DFT results

zinc blende Si0.5Ge0.5, Si_i center, an ordered alloy, charge +1, spin 1/2, about C1 symmetry, nucleus: Ge with 5 Si at 2.39 to 2.76 Å and 2 Ge at 2.49 to 2.77 Å, part of the defect, 2.39 Å from the atom with the most spin by PBEsol on HSE06 geometries (remark: this charge is never the stable one; sensitive to the k-mesh; rough, as it's sensitive to the k-mesh; the isotropic part lacks core polarization) => a_iso(⁷³Ge) 0.20 MHz, anisotropic ⁷³Ge hyperfine coupling constant b (A∥ = a + 2b) -2.44 MHz
diamond-cubic Ge (space group Fd-3m), interstitial Ge, at the measured lattice, charge +1, spin 1/2, about Cs symmetry, nucleus: Ge with 4 Ge at 2.41 to 2.55 Å, part of the defect and with the most spin by DD-PBE0 on HSE06 geometries (remark: this charge is never the stable one; the isotropic part lacks core polarization) => a_iso(⁷³Ge) -58.5 MHz, anisotropic ⁷³Ge hyperfine coupling constant b (A∥ = a + 2b) -17.6 MHz